Q: What does DFT-r2SCAN give for an O atom (bonded to 1 In, 2 Ga and 1 Zn; to 1 In and 2 Ga without the defect; 3.13 Å from the defect) at interstitial H (charge +1; as a hydroxyl; nearest metals Ga at 2.2 Å, Zn at 2.3 Å, Zn at 2.4 Å, In at 3.1 Å and Ga at 3.1 Å) in InGaZnO4 in a low-density amorphous state at 4.75 g/cm³ (remark: such values missed their lab check; a learned potential made the glass; includes a lasting rearrangement of the glass)?
A: The electric quadrupole coupling constant C_Q of the O-17 nucleus is -3.44 MHz and the quadrupole asymmetry parameter η is 0.68.